| Compound | System | Functional | Remark | Result |
|---|---|---|---|---|
| Cl/AuAl2(110) (fluorite structure, 1 adatom/cell) | in-plane cell area 153 Å² | DFT-r2SCAN | the bare face reconstructs in this cell | mean Al-Cl bond length between added atoms and the substrate 2.34 Å |
| Al-terminated C2/m CuAl(001) with one adsorbed Cl atom per cell | cut with its top layer 0.22 Å above the next (Al) layer, termination variant 1, 146 Å² surface cell, cell with β = 125° | DFT-r2SCAN | the bare face reconstructs in this cell | mean Al-Cl bond length between added atoms and the substrate 2.15 Å |
| Cl adatom on CsCl-type OsAl(110), one per surface cell | in-plane cell area 102 Å² | DFT-r2SCAN | the bare face reconstructs in this cell | mean Al-Cl bond length between added atoms and the substrate 2.43 Å; mean Os-Cl bond length between added atoms and the substrate 2.52 Å |